Q: What does r2SCAN meta-GGA give for ZnCdSSe (P3m1) (-2.4% biaxial strain in the (0001) plane) (remark: without LO-TO splitting)?
A: The maximum zone-center phonon frequency (no LO-TO splitting) is 340 cm^-1.

Q: What does r2SCAN meta-GGA give for Zr3Zn (Pm-3n)?
A: The electron-phonon coupling constant λ is 0.688 and the electron mean free path (EMFP) at room temperature is 5.289 nm.

Task: estimate the BEEF-vdW result for PbGeO4 (P21/c).
Answer: GH 67.55 GPa, VRH-averaged elastic modulus E 176.5 GPa, highest zone-center phonon frequency of the computed cell 647.5 cm^-1, Voigt-Reuss-Hill Poisson ratio ν_VRH 0.306, longitudinal sound speed in the polycrystalline material 5.351 km/s and polycrystalline shear wave velocity 2.827 km/s

Task: estimate the r2SCAN+SOC result for ScLu3B8 (P6/mmm) (+2% biaxial strain in the (11-20) plane).
Answer: mean density of states in a window of roughly ±0.4 eV centred on EF 0.272 states/eV per atom, energy relative to the unstrained structure 12.40 meV/atom and mean biaxial stress (tension positive) 8.751 GPa

Q: What does PET-OMat-S (machine-learned potential) give for Ag2BaGeSSe3 (P1) (+2% uniaxial strain along [100])?
A: The energy relative to the unstrained structure is 1.234 meV/atom and the σ_uniaxial (tensile > 0) is 0.699 GPa.

Task: estimate the SevenNet-0 (machine-learned potential) result for In2Ni3W (P4/mmm) (remark: doubtful: it relaxed to a cell whose proportions differ from the given one's by over 8%).
Answer: V/N 15.1 A^3/atom

Q: What does PET-MAD-S 1.6+D3(BJ) (machine-learned potential) give for Na2LiP (P63/mmc) (remark: doubtful)?
A: The isotropic average of the lattice thermal conductivity tensor at room temperature is 3.586 W/m-K, the phonon thermal conductivity perpendicular to the c-axis at room temperature is 3.553 W/m-K, the c-axis lattice thermal conductivity at room temperature is 3.653 W/m-K and the mean phonon thermal conductivity κph at room temperature, excluding phonon-isotope scattering is 3.612 W/m-K.

Task: estimate the r2SCAN meta-GGA result for Ga2CoFeMn8 (P-1) (remark: doubtful: it includes the strain energy of another functional's geometry).
Answer: mixing enthalpy with respect to C2/m Mn4FeGa and C2/m Mn4CoGa -0.659 meV/atom

Q: What does r2SCAN+D3(BJ) give for WSTe (R3m) (at 3 GPa)?
A: The dilatation ΔV/V is -5.090 %.

Q: What does DFT (PBEsol) give for Sc4S4TeSe (Imm2)?
A: The effective mass of electrons is 2.29 mₑ.

Q: What does PBEsol+SOC give for Zn2NbTi (P4/mmm) (-1% uniaxial strain along [100])?
A: The mean density of states in a window of roughly ±0.2 eV centred on EF is 0.692 states/eV per atom and the average Fermi velocity is 3.769 10⁵ m/s.

Q: What does optB88-vdW give for Cu2AgAsTe4 (I-42m) (+0.8% biaxial strain in the (001) plane)?
A: The mean density of states in a window of roughly ±0.2 eV centred on EF is 0.286 states/eV per atom.